Ir<sub>3</sub>Nb (No. 194) was studied in LDA (remark: doubtful: it includes the strain energy of another functional's geometry), where its formation energy equals -0.6 eV/atom.
A 2D slab of CI<sub>2</sub>Y<sub>2</sub> (No. 166) (thickness 1 layer) was studied in rVV10, where its formation energy equals -1.2 eV/atom.
Within r2SCAN+rVV10, FeO<sub>6</sub>Ta<sub>2</sub> (No. 12) (remark: doubtful: it includes the strain energy of another functional's geometry) is found to have a formation energy of -2.7 eV/atom.
Within HSE06, C<sub>2</sub>Ga<sub>13</sub> (No. 166) is found to have a formation energy of 0.2 eV/atom.
Within r²SCAN, Cd<sub>3</sub>HgS<sub>3</sub>Se (No. 38) is found to have a formation energy of -0.6 eV/atom.
Within r²SCAN, GaV3C (Cmcm, no. 63) is found to have a formation energy of -0.5 eV/atom.
Within r²SCAN, AlGa<sub>4</sub>P<sub>5</sub> (No. 160) is found to have a formation energy of -0.6 eV/atom.
C<sub>2</sub>SeSnTi<sub>4</sub> (No. 187) was studied in r²SCAN, where its formation energy equals -1.0 eV/atom.
CHf<sub>2</sub>Tl MAX phase was studied in PBEsol, where its formation energy equals -0.7 eV/atom.
Within r2SCAN+rVV10, GaMn<sub>2</sub>Zn (No. 225) is found to have a formation energy of -0.2 eV/atom.
Within vdW-DF-C09, Mo<sub>2</sub>S<sub>3</sub>Se<sub>5</sub>Ta<sub>2</sub> (No. 8) (remark: doubtful: it includes the strain energy of another functional's geometry) is found to have a formation energy of -0.9 eV/atom.
MoO<sub>4</sub>Pb (No. 109) was studied in r²SCAN, where its formation energy equals -1.7 eV/atom. In experiments on MoO4Pb (wulfenite, I41/a), the formation enthalpy is -1051.9 kJ/mol (298.15 K).
CuGaGeZr<sub>6</sub> (No. 174) was studied in PET-OMat-S (machine-learned potential), where its formation energy equals -0.4 eV/atom.
CuLa<sub>2</sub>Mg<sub>4</sub>Pt (No. 38) was studied in PBEsol, where its formation energy equals -0.4 eV/atom.
Within BEEF-vdW, CaGa<sub>2</sub>Mg<sub>5</sub> (No. 71) (remark: doubtful: it includes the strain energy of another functional's geometry) is found to have a formation energy of -0.2 eV/atom.
In2Zn2YLa (P-3m1, no. 164) was studied in r²SCAN, where its formation energy equals -0.6 eV/atom.